tetragonal TiNbC₂(110) surface in P4/mmm, tetragonal, t_film = 6.6 Å / PBE / electronic density of states near the Fermi level (within about 0.2 eV): 0.265 states/eV per atom
monoclinic Zr₆CN₅ in C2/m, monoclinic / optB86b-vdW / electronic density of states near the Fermi level (within about 0.4 eV): 0.300 states/eV per atom
Mg2SiGeO6 in Cm / PBEsol / volume: 10.5 Å³ per atom
Cd3ZnSeTe3 in R3m, P substituting for Te (next to 1 Cd and 3 Zn), 1 in 12 / r²SCAN / theoretical widest band gap in the vicinity of the Fermi level: 1.001 eV / theoretical highest occupied to lowest unoccupied eigenvalue gap: 0.000 eV
ordered Zr₀.₅Ti₀.₅SnS₂Se₂, two-dimensional crystal / r²SCAN / average nearest-neighbor distance: 2.542 Å / vertical distance between the top and bottom atoms: 3.031 Å / cell length a: 7.346 Å / lattice constant b: 13.03 Å / mean Ti–neighbor distance (6 nearest neighbors): 2.540 Å / mean Zr–neighbor distance (6 nearest neighbors): 2.643 Å
monoclinic In₃Sb₂As in P2₁, monoclinic, neutral Sb on the As site (Sb_As), 24-atom cell, chemical potentials of the pure elements / PBEsol (remark: doubtful: it includes the strain energy of another functional's geometry) / formation energy E_f: 0.15 eV
Sr2HfSnO6 in I4/m, (100) surface, 8.5 Å film / PBE / valence band maximum below the vacuum level: 6.05 eV
double perovskite K₂NaAlH₆ / PBEsol+D3(BJ) / enthalpy of formation: -0.33 eV atom⁻¹
orthorhombic WFeCo₂P₂(100) surface in Pmn2₁, orthorhombic, t_film = 5.4 Å / PBE (remark: doubtful: it includes the strain energy of another functional's geometry) / surface formation energy: 2.43 J/m^2
rhombohedral InGaS₃(11-20) surface in R3c, rhombohedral, t_film = 12.7 Å / LDA (remark: doubtful: it includes the strain energy of another functional's geometry) / surface formation energy: 0.39 J/m^2
orthorhombic MoCr₂Ge₆(001) surface in C222, orthorhombic, t_film = 6.7 Å / MACE-MPA-0 (machine-learned potential) / surface formation energy: 0.84 J/m^2
rhombohedral ordered Mg₀.₂Cd₀.₆Zn₀.₂Te in R3m, rhombohedral / PBEsol (remark: without LO-TO splitting) / highest phonon wavenumber at q = 0 (without LO–TO splitting): 268 1/cm